Computed values

Task: estimate the RPBE//rev-vdW-DF2 result for Al(Me-amd) adsorbed on Al/Ru-terminated RuAl(110) (Me-amd: N,N'-dimethylacetamidinate) (remark: the same calculation in rev-vdW-DF2 missed its lab check).
Answer: energy of formation from Al(s), CH₄(g), NH₃(g) and H₂(g) 3.25 eV

Task: estimate the optB88-vdW//rev-vdW-DF2 result for the reaction Co(acac)2* → Co(CH3C(O)CHC(CH2)O)(acac)* + H* on Co/Si-terminated CoSi(100) precovered with 10.2 H per nm² (1.56 nm² cell, acac: acetylacetonate) (remark: the same calculation in rev-vdW-DF2 missed its lab check on clean surfaces' barriers).
Answer: energy barrier for the surface reaction from the adsorbed initial state 1.49 eV, saddle-point energy with respect to the gaseous reactant -0.27 eV and transition-state destabilisation relative to the clean surface, both energies referenced to the gas (positive = less stable) 2.05 eV

Task: estimate the HSE06 result for B_C–P_Si in 3C-SiC (3C polytype, charge +1, spin 1/2, about Cs symmetry, nucleus: P with 3 C at 1.83 Å and 1 B at 1.86 Å, part of the defect, 1.86 Å from the atom with the most spin) (remark: probably depends on the cell's size).
Answer: Voronoi spin population of the atom 0.004 electrons, integrated s spin density inside the atomic PAW sphere -0.002 electrons, Np↑ − Np↓ in the atom's PAW sphere -0.008 electrons and Nd↑ − Nd↓ in the atom's PAW sphere 0.010 electrons

Q: What does r2SCAN give for a Fe_Sn center in tetragonal rutile SnO₂ (net spin 4 μB at charge 0 and 5 μB at charge -1)?
A: The ΔQ (0/-1) is 1.57 amu^½ Å and the max. atomic displacement, 0/-1 is 0.16 angstrom.

Q: What does ωB97X-D3(BJ) give for gaseous SnCl3(hfac)⁻ (doublet, anion of: trichloro(hexafluoroacetylacetonato)tin)?
A: The shortest centre–ligand Sn–Cl bond distance is 2.328 angstrom, the longest center-to-ligand Sn–Cl distance is 2.361 angstrom, the shortest centre–ligand Sn–O bond distance is 2.007 angstrom, the longest center-to-ligand Sn–O distance is 2.047 angstrom, the minimum Cl-Sn-Cl angle is 92 ° and the ∠(Cl–Sn–Cl)_max is 118 °.

Q: What does r2SCAN+rVV10 give for an isolated slab with 5 metal-atom layers built from bulk non-polar Pbcn ZrO₂ in the (111) orientation (indexed on a 5.0 × 5.6 × 5.2 Å cell, with 1 HF taken up on each face per 48 Å² cell) (remark: not checked against measurements; the Pbcn crystal isn't quite a minimum; it may have no barrier to the lower form; sensitive to the arrangement of H; only metastable)?
A: The separation of cation layers 1 and 2 (layer 1 at the face with the higher vacuum level) is 2.851 angstrom, the separation of cation layers 2 and 3 (layer 1 at the face with the higher vacuum level) is 2.903 angstrom, the separation of cation layers 3 and 4 (layer 1 at the face with the higher vacuum level) is 2.963 angstrom and the separation of cation layers 4 and 5 (layer 1 at the face with the higher vacuum level) is 3.077 angstrom.

Q: What does HSE06 give for an O vacancy near the interface of Hf₀.₅Zr₀.₅O₂/SiO₂ on Si(001) (1.1 Å into the amorphous Hf0.5Zr0.5O2 from interface 2, the first interface of SiO2 with Hf0.5Zr0.5O2, at a site bonded to 1 Hf + 2 Zr) (remark: one site in one model; shallow levels aren't counted; a lower structure may be missing)?
A: The ground-state charge state in the p-type limit (EF at the Si VBM) is 2 e and the equilibrium charge state at EF = EC in Si is 0.00 e.

Task: estimate the LAK on r2SCAN geometries result for a Zn atom (bonded to 4 O at 1.94 to 2.10 Å) in amorphous In-Ga-Zn oxide (In:Ga:Zn = 1:1:4) (defect-free, quenched sample 5) (remark: such values missed their lab check; a learned potential made the glass).
Answer: ⁶⁷Zn quadrupole coupling C_Q (eQV_zz/h) 30.4 MHz

Task: estimate the RPBE//r2SCAN+rVV10 result for the reaction O-H* + Si2Cl6 → O-Si(SiCl3)Cl2* + HCl (first ligand exchange; SiCl3 = trichlorosilyl) on TiN(111), with a full layer of O in the places of the next N, and H on one O in three (0.93 nm² cell) (remark: r2SCAN+rVV10 missed its lab check on barriers).
Answer: Ea (relative to the adsorbed state) 1.27 eV, transition state energy with respect to the isolated reactants 1.71 eV, energy barrier of the reverse surface reaction, from adsorbed products 0.76 eV and ΔE‡_overall, largest rise from any state to a subsequent one, desorption step included 1.71 eV

Q: What does RPBE on rescaled r2SCAN geometries give for P at a vacancy trap on the Ti sublattice of TiSi₂ (Cmcm) (P next to 8 Si, including the vacancy's formation, P taken from P2 gas, removed Ti referred to the pure element) (remark: not checked against measurements)?
A: The energy of solution ΔE_sol (ZPE not included) is 3.37 eV and the solution energy E_sol with r²SCAN ZPE is 3.40 eV.

Task: estimate the PBEsol on rescaled r2SCAN geometries result for a free-standing wire, 0.77 nm across and running along [010], of AlCu₃ (Pmmn) (with the a axis shorter than b, 20 atoms per repeat, as Al5Cu15) (remark: not checked against measurements).
Answer: E − E_bulk per atom at 0 K 0.726 eV/atom and (E − E_bulk)/A at 0 K (A the nominal surface area) 1.87 J m⁻²

Q: What does r2SCAN with semicore states give for an O atom (bonded to 1 In and 3 Ga at 1.85 to 2.29 Å) in amorphous In-Ga oxide (In:Ga = 1:5) (defect-free, quenched sample 8) (remark: such values missed their lab check; a learned potential made the glass; the sign means little, as η is near 1)?
A: The C_Q(¹⁷O) is 3.09 MHz.

Q: What does LC-ωPBE-D3(BJ)/SMD//B3LYP-D4 give for the aqueous cleavage of the Zr-O bond of Zr(OSiH3)2(OH)-OSiH3 (a cluster model of a silicate of Zr) by water (3 further explicit waters, in pure water, hydrolysis) (remark: this method missed its lab check; the change with temperature is unreliable; the metal has fewer neighbors than in many solids, so may react far more easily than its film; the metal may hold too few waters; ωB97M-V's barriers on metals are below measured ones; forms with a further bridge, which can be much lower, were left out)?
A: The log10 of the Eyring rate constant per bond (s⁻¹) in pure water at 80 °C is 5.7 and the log10 of the Eyring rate constant per bond (s⁻¹) in pure water at 160 °C is 6.9.

Q: What does r2SCAN give for one H atom captured in an O vacancy in a-InAlZnO_x (In:Al:Zn = 3:1:2) (charge 0, with H bonded to Zn at 1.63 Å, and 2.92 Å from the nearest O) (remark: a learned potential made the glass)?
A: The QB(H) is -0.47 e.

Task: estimate the RPBE-D3//r2SCAN+rVV10 result for the ZrCl₄–graphite(0001) adsorption system (coverage 0.77 per nm², intact) (remark: not checked against measurements).
Answer: E_ads (negative for stable adsorption) -0.45 eV

Task: estimate the ωB97M-V/C-PCM//B3LYP-D4 result for the rupture of the Si–N linkage upon NH₂O⁻ attack on SiF₃–N(SiH₃)₂ (a molecular model of silicon nitride) in aqueous media (3 further explicit waters, etchant at 1 mol/L, associative path) (remark: this method missed its lab check; the change with temperature is unreliable; ωB97M-V's Si-N barriers are far below those from measured etch rates).
Answer: per-bond log10 TST rate (rate in s⁻¹) for 1 M etchant at T = 80 °C 4.8